## triclinic C14H11GdN2O11 in P-1, No. 2
r²SCAN+rVV10 results
shear modulus μ: 16.4 GPa
Young's modulus (Y): 42.0 GPa
negative ratio of transverse to axial strain: 0.28
ρ_calc: 2.39 g/cm³
bulk modulus −V(∂P/∂V): 24.5 GPa
universal elastic anisotropy (AU): 2.9

## tetragonal MnRhAu2 in P4/mmm, No. 123
r²SCAN results
E_f: -0.22 eV per atom

## BaMg3In2 in P63/mmc
r²SCAN results
shortest Mg–In bond length: 2.91 Å
minimum Mg–Mg interatomic distance: 3.12 Å
shortest Ba–In bond length: 3.63 Å

## triclinic NaInGe2Cl8 in P-1, No. 2
r²SCAN+rVV10 results
Cl 3p orbital occupancy per atom: 5.4
normalized first moment of the occupied Cl 3p projected density of states about the VBM: -2.14 eV

## CaCuSn2 in Immm
r²SCAN results
Cu 3d orbital occupancy per atom: 9.7
occupied Cu 3d band centre relative to EF: -3.49 eV
Sn 5s orbital occupancy per atom: 1.6
occupied Sn 5s band centre relative to EF: -7.41 eV
Sn 5p orbital occupancy per atom: 3.2
occupied Sn 5p band centre relative to EF: -2.79 eV

## tetragonal Zr5MoZn4 in P4/mmm, No. 123
r²SCAN results
Re εr at 633 nm wavelength: 5.3
imaginary part of the dielectric function at 633 nm: 21

## Hf3Rh2C2 in I4/mmm
r²SCAN results
volume per atom: 14.2 Å³/atom

## orthorhombic CsCuHgF6 in Imma, No. 74
r²SCAN results
E_f: -2.03 eV per atom

## orthorhombic Hf3TaNi2 in Fmm2, No. 42
r²SCAN results
interband ε2 at 0.5 eV: 127
interband ε2 at 0.75 eV: 91
interband ε2 at 1 eV: 54
interband ε2 at 1.25 eV: 44
interband ε2 at 1.5 eV: 35
interband ε2 at 2 eV: 23

## RhPd2Cu5 in I4/mmm
r²SCAN results
average imaginary part of the interband relative permittivity (800–2500 nm): 44

## orthorhombic Sr2ZnSbAs in Cmc2_1, No. 36
r²SCAN+rVV10 results
E_f: -1.08 eV per atom

## tetragonal Be2SnGeP4 in I-4, No. 82
r²SCAN results
elastic stiffness constant C16: 0.3 GPa